Within DFT (LDA), a sheet of 2H-SnS2 [P-3m1] (1 layer) is found to have an electron affinity of 5.55 eV. Measurements on SnS2 (P-3m1) find an electron affinity of 4.16 eV (single crystal, 300 K, slight surface contamination, possible band bending, XPS and IPES).

The (010) surface of orthorhombic MgSiN2 [Pna21] (9.7 Å film) was studied in DFT-PBE, where its electron affinity equals 2.60 eV.

a (11-20)-oriented LiCuS surface [P63/mmc, no. 194] (thickness t = 5.8 Å) was studied in DFT (r2SCAN), where its electron affinity equals 3.11 eV.

Within DFT-PBEsol, a (100)-oriented Cs2PdI6 surface [I4/mmm, no. 139] (thickness t = 9.2 Å) is found to have an electron affinity of 4.90 eV.

Within DFT-PBE, a (100)-oriented slab of ordered Sr0.5Ca0.5TiO3 (≈8-Å-thick layer) is found to have an electron affinity of 3.64 eV.

Within HSE06@PBE, a (010)-oriented ordered Na0.5Li0.5AlO2 surface [C2/m, no. 12] (thickness t = 5.7 Å) is found to have an electron affinity of 1.67 eV.

Within DFT-PBEsol, a (11-20)-oriented ordered In0.5Al0.5N surface [P3m1, no. 156] (thickness t = 6.6 Å) is found to have an electron affinity of 4.33 eV.

A (0001)-oriented slab of Ba3GaN3 (roughly 8 angstroms thick, using the ordered phase's crystallographic axes, outermost gallium atoms replaced by aluminum) was studied in hybrid DFT (HSE06), where its electron affinity equals 1.94 eV.

A sheet of 2H-WTe2 [P63/mmc] (2 layers) was studied in DFT (LDA), where its electron affinity equals 3.94 eV.

Within MS2, the (110) surface of zinc-blende InSb [F-43m] (4.6 Å film) is found to have an electron affinity of 3.78 eV. In experiments on it, the electron affinity is 4.59 eV (single crystal, (110) face, photoelectric threshold minus gap).

a (11-20)-oriented Pb3SSeTe surface [P3m1, no. 156] (thickness t = 8.7 Å) was studied in DFT-PBE, where its electron affinity equals 3.60 eV.

Within PBE+D3(BJ), a (001)-oriented ordered Sn0.5Ge0.5O2 surface [P-421m, no. 113] (thickness t = 18.3 Å) is found to have an electron affinity of 5.64 eV.

a (110)-oriented MgO surface (thickness t = 18.0 Å) was studied in PBEsol+D3(BJ), where its electron affinity equals 2.59 eV. Experimentally, MgO (Fm-3m) has an electron affinity of 1 eV.

a (100)-oriented rutile SnO2 surface (thickness t = 9.7 Å) was studied in HSE06@PBE, where its electron affinity equals 6.50 eV. Measurements on SnO2 (P42/mnm) find an electron affinity of 4.3 eV.

Within DFT (LDA), a (100)-oriented ordered SnS0.5Se0.5 surface [Pmn21, no. 31] (thickness t = 4.1 Å) is found to have an electron affinity of 4.35 eV.

a (100)-oriented ordered GaAs0.8Sb0.2 surface [Imm2, no. 44] (thickness t = 4.1 Å) was studied in PBE0@PBE, where its electron affinity equals 3.15 eV.